First-principles data

## LiReO₄ in Fd3̄m
RPBE results
directional harmonic mean hole mass ⟨1/m_h*⟩⁻¹: 2.916 m0

## Sr₃HfSnO₇ in I4mm
revPBE results
directional harmonic mean hole mass ⟨1/m_h*⟩⁻¹: 1.387 m0

## ordered W₀.₇₅Mo₀.₂₅Se₂ in Pmm2, +3.6% uniaxial strain along [010]
DFT (PBE) results
directional harmonic mean hole mass ⟨1/m_h*⟩⁻¹: 0.989 m0

## HfGeSi₂O₈ in I4̄
DFT (PBEsol) results
remark: doubtful
directional harmonic mean hole mass ⟨1/m_h*⟩⁻¹: 1.255 m0

## SnSSe in P3̄m1, +1.5% biaxial strain in the (0001) plane
r²SCAN+rVV10 results
remark: doubtful
directional harmonic mean hole mass ⟨1/m_h*⟩⁻¹: 0.537 m0

## BaPdF₄ in I4/mcm
revPBE results
remark: doubtful
directional harmonic mean hole mass ⟨1/m_h*⟩⁻¹: 7.274 m0

## ordered In₀.₅GaAl₀.₅O₃ in Cm, +3% uniaxial strain along [010]
DFT (r2SCAN) results
remark: doubtful
directional harmonic mean hole mass ⟨1/m_h*⟩⁻¹: 2.958 m0

## ordered SrZr₀.₅Hf₀.₅O₃ in Amm2, at 6 GPa
DFT (PBE) results
remark: doubtful
directional harmonic mean hole mass ⟨1/m_h*⟩⁻¹: 1.270 m0